1. hydroxylated hexagonal La2O3(0001), with 10.0 OH per nm², butanethiol adsorbed, 1.20 nm² cell: r2SCAN+rVV10 (remark: includes a rearrangement of the surface; the slab has a lower form; the surface has many forms, and lower ones may exist) minimum interatomic distance between H of the adsorbed molecule and O of the substrate surface 1.67 Å, minimum interatomic distance between S of the adsorbed molecule and H of the substrate surface 2.34 Å, maximum S-H bond strain in the molecule on adsorption 5 %, total Bader charge of the adsorbed molecule -0.06 e
2. clean monoclinic HfO2(-111) surface, C atom (bonded to 2 H, C and Al; C-C 1.54 Å, C-Al 2.00 Å) of intact adsorbed AlEt3, coverage 0.76 per nm²: HSE06 ΔSCF on r2SCAN+rVV10 geometries (remark: not checked against measurements) C 1s binding energy minus that of C with bonds to 2 H, C and Al in triethylaluminium vapour -0.77 eV
3. amorphous Ga2O3, Ga atom (neighbours O at 1.84, 1.91, 1.97 and 2.01 Å; H at 1.71 Å; nearest metal Ga at 2.85 Å; 1.71 Å from the defect) at an O vacancy holding two H (charge +2; as one H on metal and a hydroxyl; the missing O was bonded to 3 Ga; nearest metals Ga at 1.8 Å, Ga at 1.9 Å, Ga at 2.4 Å, Ga at 3.1 Å and Ga at 3.5 Å): HSE06 ΔSCF on r2SCAN geometries (remark: not checked against measurements; a learned potential made the glass; without the cell's charged background, about 0.2 eV higher per unit of positive charge) gallium 2p core-level binding energy minus its mean value in the film without defects 0.52 eV
4. hydrogenated amorphous SiCN with 39 atomic percent hydrogen (simulated as Si36N22C28H54), reaction Si-H + HF → Si-F + H2 of one molecule with one Si-H bond, at one 1.5 Å bond picked for a low transition state, with the attacked Si bonded to 1 H, 2 N and 1 C, and the leaving H to 1 Si: r2SCAN on r2SCAN+rVV10 geometries (remark: the same calculation in r2SCAN+rVV10 missed its lab check on reaction energies; the glass is a bond-switching model) reaction energy (relative to the gas-phase molecule and pristine glass, by-product in the gas phase, negative if exothermic) -1.60 eV
5. wurtzite GaN (P63mc), Mo on Ga's site, charge +3, no free-carrier scattering, 1e20 defects/cm³: r2SCAN + T-matrix and Boltzmann transport (remark: this method missed its lab check on dopants that give free carriers; the defect's scattering is probably a little low) defect contribution to the mean phonon scattering rate at 1 THz 0.065 ns⁻¹, defect contribution to the mean phonon scattering rate at 1.5 THz 0.35 ns⁻¹, defect contribution to the mean phonon scattering rate at 2 THz 1.2 ns⁻¹, defect contribution to the mean phonon scattering rate at 3 THz 7.3 ns⁻¹, defect contribution to the mean phonon scattering rate at 4 THz 40 ns⁻¹, defect contribution to the mean phonon scattering rate at 6 THz 83 ns⁻¹
6. gas-phase reaction [La(NH2)3]2 → 2 La(NH2)3: PBE0-D3(BJ) (remark: not checked against measurements) ΔH_diss at 298 K 215.0 kJ/mol, reaction entropy change at 298 K, 1 bar 191 J/(mol K)
7. NH on Al/Rh-terminated RhAl(110): rev-vdW-DF2 (remark: this method missed its lab check) formation energy w.r.t. NH3(g) + H2(g) -0.24 eV
8. beta-Si3N4 (P6_3/m), Se atom occupying a N lattice site (SeN), on the N site with 3 Si neighbours at a mean 1.73 Å, net spin 1 μB at charge 0 and 0 μB at charge -1: DFT-r2SCAN (remark: one charge is never the lowest (negative U); such energies were too low in their lab check) photon energy of vertical emission on electron capture at charge 0, if radiative 0.66 eV, vertical optical ionization energy, electron to the conduction band, initial charge state -1 3.19 eV, vertical emission energy for radiative hole capture at charge state -1 1.80 eV, vertical excitation energy from the VBM to the defect level, initial charge state 0 4.33 eV
9. reaction Cu(dmap)2* → Cu(dmap)* + dmap* on Cu(111), dmap: 1-dimethylamino-2-propoxide: harmonic transition-state theory on r2SCAN+rVV10//rev-vdW-DF2 (remark: the same calculation in rev-vdW-DF2 missed its lab check on barriers; the saddle has no imaginary mode on a rigid slab) log10 of the rate constant of the forward reaction in s⁻¹ at 200 °C 10.6, log10 of the rate constant of the forward reaction in s⁻¹ at 300 °C 10.9, log10 of the rate constant of the forward reaction in s⁻¹ at 400 °C 11.1, log10 of the reverse rate constant in s⁻¹ at 300 °C, per site at unit coverages 5.3, reactive sticking coefficient at 300 °C (log10) 0.0
10. aqueous SiH-Si at a corner of a ten-atom cage cut from silicon and capped with H, as on a (111) face, before any attack on the bond shown by the dash: ωB97M-V/SMD//B3LYP-D4 Si-Si WBO (bond to leaving group) 0.99, charge of the central Si in Knizia's intrinsic atomic orbital scheme 0.03 e, charge of the departing Si atom in the intrinsic atomic orbital basis 0.24 e, orbital energy of the HOMO -9.508 eV, energy of the lowest unoccupied molecular orbital (which may be diffuse) 0.382 eV
11. gaseous InMe(Me-amd), name: (N,N'-dimethylacetamidinato)(methyl)indium: ωB97X-D3(BJ) In Hirshfeld charge 0.36 e, charge on the methyl ligand from Hirshfeld population analysis -0.18 e, Hirshfeld charge on the N,N'-dimethylacetamidinato ligand -0.18 e, Hirshfeld spin population on the In atom 0.72, spin population on the CH₃ ligand from Hirshfeld analysis 0.17, Hirshfeld spin population on the N,N'-dimethylacetamidinato ligand 0.10
12. diamond cubic Si (Fd-3m), substitutional Zn (ZnSi), charge 0, spin 1, about C3v symmetry, nucleus: Si with 4 Si at 2.34 to 2.36 Å, 3.81 Å from the atom with the most spin, mean of 3 alike: PBEsol on HSE06 geometries (remark: the ground state is unsure; sensitive to the k-mesh) Voronoi spin population of the atom 0.017 electrons
13. amorphous SiO2 carrying 2.1 O-bound trimethylsilyl groups and 2.1 OH on each square nanometer, etch step (*O)3Si(OSi(CH3)3) + HF(g) → (*O)3SiF + Si(CH3)3(OH)(g) (HF replacing OSi(CH3)3), at the Si that starts bonded to O at 1.59, O at 1.61, O at 1.65 and O at 1.65 Å, whose 1.59 Å bond breaks, 1.45 nm² cell: RPBE//r2SCAN+rVV10 (remark: r2SCAN+rVV10 missed its lab check on barriers; one patch of a glass that a learned potential made; one site of one small amorphous model) barrier height ΔE‡ above the adsorbed pre-reaction complex 1.19 eV, TS energy relative to isolated reactants 1.04 eV, reverse barrier from the adsorbed products 1.63 eV
14. Ti-doped polar orthorhombic HfO2 (Pca2₁) with Ti on 6.25% of cation sites, clamped to the polar phase's (111) plane at -1% biaxial strain, in its own lowest orientation, one quasi-random Hf30Ti2O64 cell: r2SCAN+rVV10 (remark: not checked against measurements) shortest lattice parameter of the pseudocubic cell 4.978 Å, intermediate pseudocubic lattice constant 5.010 Å, longest pseudocubic lattice constant 5.198 Å
15. corundum (Al2O3), Br atom occupying an O lattice site (BrO), net spin 0 μB at charge +5 and 1 μB at charge +4: DD-r2SCAN + one-dimensional multiphonon theory with HSE06 coupling (remark: it has rearranged away from the named sites; one charge is never the lowest (negative U); an unsure charge correction; the repulsion is overstated; such values missed their lab check badly, and real capture can be far faster) direct nonradiative multiphonon hole capture cross section at T = 300 K, initial charge state +4 2.1e-24 cm²
16. TiN(111), with a full layer of O in the places of the next N, and H on one O in three, (ethylcyclopentadienyl)(pyrrolyl)ruthenium adsorbed, 0.93 nm² cell: transition-state theory on rev-vdW-DF2//r2SCAN+rVV10 (remark: not checked against measurements) Arrhenius activation energy E_a,des for desorption of the intact molecule, T = 250 °C 1.16 eV, log10 k_des (k_des in s⁻¹) for desorption of the intact molecule at 150 °C 4.9, log10 k_des (k_des in s⁻¹) for desorption of the intact molecule at 250 °C 7.5, log10 k_des (k_des in s⁻¹) for desorption of the intact molecule at 350 °C 9.3, log10 k_des (k_des in s⁻¹) for desorption of the intact molecule at 450 °C 10.6
17. isolated Cu atom on suspended single-layer h-BN containing a V_B, strained 4% biaxially in tension: HSE06+rVV10 on r2SCAN+rVV10 geometries (remark: not checked against measurements; leaving the opening costs more) through-sheet diffusion barrier from where the atom lands 0.34 eV
18. CHCHCHCH* dissociation to CHCHCHC* + H* at the (110) surface of molybdenum: r2SCAN+rVV10//rev-vdW-DF2 (remark: not checked against measurements) reaction energy relative to isolated adsorbed species, without coadsorbate interactions -0.42 eV
19. reaction InHF(g) + e⁻ → InH⁺(g) + F(g) + 2e⁻: ωB97M-V//ωB97X-D3(BJ) (remark: not checked against measurements) 0 K thermochemical threshold energy 11.61 eV
20. gas-phase dissociative ionization e⁻ + RhMe(CO)3 → RhMe(CO)2⁺ + CO + 2 e⁻: CCSD(T)//ωB97X-D3(BJ) (remark: not checked against measurements) 0 K thermochemical threshold energy 9.36 eV
21. Ru(C6H6)(a) → Ru(a) + C6H6(a) on the RuAl(100) surface terminated by Al: harmonic transition-state theory on r2SCAN+rVV10//rev-vdW-DF2 (remark: the same calculation in rev-vdW-DF2 missed its lab check on barriers; only an estimate, as no saddle converged) log10 of the rate constant of the forward reaction in s⁻¹ at 200 °C -12.4, log10 of the rate constant of the forward reaction in s⁻¹ at 300 °C -8.0, log10 of the rate constant of the forward reaction in s⁻¹ at 400 °C -4.8, log10 of the reverse rate constant in s⁻¹ at 300 °C, per site at unit coverages 6.3
22. Ge-I, substitutional N (NGe), in its lowest form at each charge: DD-r2SCAN relaxation volume in charge state +1 with the Fermi level at the valence band maximum -23.8 Å^3, Ω_rel for q = +1 with E_F at the conduction-band minimum -16.0 Å^3, dE_f/dε_∥ ((001) biaxial strain, tension positive, charge state +1, E_F = E_VBM) 143 meV/%, dE_f/dε (uniaxial stress ∥ [110], tensile ε > 0, q = +1, E_F = E_VBM) 70 meV/%
23. the reaction Rh(Cp)* + H* → Rh* + CpH* on Si-terminated MnP-type RhSi(011) (axes b < a < c): r2SCAN+rVV10//rev-vdW-DF2 (remark: this method puts whole depositions too far uphill) reaction energy relative to isolated adsorbed species, without coadsorbate interactions 0.95 eV
24. reaction CN* → C* + N* on Ni/Si-terminated NiSi(010) (axes b < a < c): rev-vdW-DF2 (remark: not checked against measurements) reaction energy relative to isolated adsorbed species, without coadsorbate interactions -0.47 eV
25. TiI adsorbed on Al-terminated Al3Ti(110): rev-vdW-DF2 shortest adsorbate-to-substrate Ti–Al bond distance 2.62 Å, titanium–iodine bond length in the adsorbate 2.58 Å
26. interstitial O in amorphous InGaZnO4 (cooled at 3 K/ps), at a site where it rests at charge 0 as a peroxide ion, with O bonded to Ga at 1.98 Å, In at 2.39 Å, In at 2.48 Å, and O bonded to Zn at 2.09 Å, Zn at 2.12 Å, Ga at 2.13 Å: DFT-r2SCAN (remark: a learned potential made the glass; not checked against measurements, and a related check on crystals missed; a single hole may be bound too weakly; one site in one model) acceptor level (−/0) below E_c 0.31 eV, acceptor level (−/0) above E_v 1.23 eV
27. t-phase HfO2 (P42/nmc) with 3.12% Ca (cation-site basis) and 1.56% compensating O vacancies (O-site basis), clamped to the polar phase's (001) plane at 0% biaxial strain, in its own lowest orientation, one quasi-random Hf31CaO63 cell: HSE06 on r2SCAN+rVV10 geometries (remark: not checked against measurements) HOMO energy relative to the polar Pca2_1 film, anion-aligned -0.06 eV, conduction-band offset relative to the polar Pca21 film (anion-aligned) 0.53 eV
28. body-centered cubic Nb, migration of the Al_{Nb}–V_{Nb} pair, path: the lowest for long-range travel: DFT-r2SCAN (remark: an unconfirmed saddle) barrier height for migration 0.79 eV
29. gaseous SnMe3(OH): PBE0-D3(BJ) Sn-C bond distance, center to ligand 2.142 Å, Sn-O bond distance, center to ligand 1.987 Å, intrinsic atomic orbital partial charge on the central tin 1.39 e, net Bader charge on the Sn center 1.81 e
30. (102)/[010] STGB in C11b MoSi2: PBEsol + Landauer transport (remark: the same calculation in r2SCAN missed its lab check on pure metals' clean boundaries; a lower structure may exist; sensitive to the cell, as the crystal has few channels) specific resistance (resistance × area) 12.8 fΩ m², average reflection probability R 66.1 %, Landauer conductance per unit area 0.05159 ×10¹⁵ S/m²
31. clean Co(0001), bis(ethylcyclopentadienyl)ruthenium adsorbed on a full inhibitor layer of (dimethylamino)trimethylsilane (bound by SiMe3(NMe2) → SiC5H14N* + ½ H2; 2.0 per nm²), less one molecule per cell,, 1.47 nm² cell: transition-state theory on rev-vdW-DF2//r2SCAN+rVV10 (remark: not checked against measurements; with estimated vibrations) Arrhenius activation energy E_a,des for desorption of the intact molecule, T = 250 °C 1.02 eV, log10 k_des (k_des in s⁻¹) for desorption of the intact molecule at 150 °C 6.1, log10 k_des (k_des in s⁻¹) for desorption of the intact molecule at 250 °C 8.4, log10 k_des (k_des in s⁻¹) for desorption of the intact molecule at 350 °C 10.0
32. gas-phase dissociative ionization e⁻ + Si(NHMe) → Si⁺ + NHMe + 2 e⁻: ωB97M-V//ωB97X-D3(BJ) (remark: not checked against measurements) 0 K thermochemical threshold energy 12.08 eV